Simulation summary

formula, space group, case, method, remark, substitution energy [eV]
CdZn2Te3, Cc, "Tl substituting for Cd, 1 in 6", PET-OMat-S+D3(BJ) (machine-learned potential), -, 1.06
AgNCO, P2_1/m, "ruthenium replacing silver (Ru_Ag), 1 in every 8 substituted", r²SCAN+rVV10, -, 2.48
Ta2Nb4CN5, Pmm2, "antimony replacing tantalum (Sb_Ta) (next to 6 N), 1 in every 8 substituted", DFT (PBEsol), -, 5.60
NbRh, P4/mmm, "sodium replacing niobium (Na_Nb), 1 in every 16 substituted", PET-OMat-S (machine-learned potential), -, 2.00
Nb2Al3, Fdd2, "Zn substituting for Al (10-fold site), 1 in 18", MACE-MPA-0 (machine-learned potential), -, 0.35
Pd12CuIn3, P4/mmm, "mercury replacing indium (Hg_In) (site 1 of 2), 1 in every 6 substituted", PET-MAD-S 1.6 (machine-learned potential), -, 1.24
A15 Nb3Au, -, "scandium replacing gold (Sc_Au), 1 in every 8 substituted", hybrid DFT (HSE06), -, 0.65
Ca6S5, C2/m, "chlorine replacing sulfur (Cl_S) (site 3 of 3), 1 in every 15 substituted", hybrid DFT (HSE06), doubtful: it includes the strain energy of another functional's geometry, 1.27
Na2AgSbCl6, R3, "magnesium replacing silver (Mg_Ag), 1 in every 4 substituted", DFT-LDA, doubtful: it includes the strain energy of another functional's geometry, -1.81
Ga2Al, P4/mmm, "indium replacing gallium (In_Ga), 1 in every 36 substituted", MACE-MPA-0 (machine-learned potential), -, 0.26
Ge7C, Pm, "phosphorus replacing germanium (P_Ge) (site 3 of 7), 1 in every 28 substituted", DFT (r2SCAN), -, 0.01
La9Al3N2, P-3m1, "gallium replacing aluminum (Ga_Al) (site 2 of 2), 1 in every 6 substituted", rev-vdW-DF2, doubtful: it includes the strain energy of another functional's geometry, -0.23
Pt3Au, C2/m, "silver replacing gold (Ag_Au), 1 in every 9 substituted", DFT (PBEsol), -, -0.20
CuBC4N4 (copper(I) tetracyanoborate), P-43m, "silver replacing copper (Ag_Cu), 1 in every 4 substituted", r²SCAN+D3(BJ)-ATM, -, 1.06
K2B2ZrO6, R-3m, "strontium replacing potassium (Sr_K), 1 in every 8 substituted", SevenNet-l3i5 (machine-learned potential), -, -1.60
Al8PAs3Sb4, Pm, "Sn substituting for Al (site 7 of 8), 1 in 16", DFT (r2SCAN), -, 1.54